DFT results

Compound, Symmetry, Method, Result
ScInSe2, R3m, r2SCAN+rVV10, calculated density 5.26 g/cm³; energy above the convex hull of competing phases 46 meV/atom; atomization energy per atom 4.42 eV atom⁻¹
RbZr2OTe2, P4/mmm, PBEsol, calculated density 5.65 g/cm³; energy above the convex hull of competing phases 43 meV/atom; N(E_F) 0.26 per eV per atom
Tl16SrLa15Ti15VO64, P4mm, r2SCAN+U+rVV10, calculated density 7.23 g/cm³; energy above the convex hull of competing phases 39 meV/atom
KPa3O8, R-3m, r2SCAN+rVV10, calculated density 8.39 g/cm³; energy above the convex hull of competing phases 80 meV/atom; atomization energy per atom 7.31 eV atom⁻¹
Au4Hg2Cd3, I4/mmm, r2SCAN, calculated density 14.28 g/cm³; energy above the convex hull of competing phases 54 meV/atom; atomization energy per atom 2.08 eV atom⁻¹; N(E_F) 0.30 per eV per atom
LiCa6Mg4ScS12, C2, r2SCAN+rVV10, calculated density 2.67 g/cm³; energy above the convex hull of competing phases 33 meV/atom; atomization energy per atom 4.75 eV atom⁻¹
La5Ir2O12, C2/m, r2SCAN, calculated density 7.20 g/cm³; energy above the convex hull of competing phases -24 meV/atom; atomization energy per atom 6.39 eV atom⁻¹
AgInI2, I4/mcm, r2SCAN, calculated density 5.83 g/cm³; energy above the convex hull of competing phases 56 meV/atom; atomization energy per atom 2.36 eV atom⁻¹